Simulation summary

When C10H8N4 [P-1] is calculated with r²SCAN+rVV10, the minimum carbon–hydrogen bond distance d_min is 1.08 Å, the NN N–N separation is 1.25 Å, the minimum carbon–nitrogen bond distance d_min is 1.34 Å and the NN C–C separation is 1.38 Å. We ran r2SCAN on tetragonal Ag5Te4 [I4/m, tetragonal] and found that its minimum silver–tellurium bond distance d_min is 2.88 Å.